Simulation summary

Within r2SCAN+rVV10, Ca$_5$MgTe$_6$ (No. 12) is found to have a theoretical SOC-corrected minimum direct gap of 2.41 eV. Tl$_2$PbHg$_2$Se$_4$ (No. 12) was studied in r2SCAN+rVV10, where its mean Bader charge on thallium atoms equals 0.58 e, its mean Bader charge on lead atoms equals 0.95 e, its mean Bader charge on mercury atoms equals 0.33 e and its mean Bader charge on selenium atoms equals -0.69 e.